Computed values

[LAK] CaZnSiTe4 (I-4) (remark: doubtful: the cell and its end members may not have kept one structure): energy of mixing from Ca2SiTe4 and Zn2SiTe4 in the I-42m structure = -2.384 meV/atom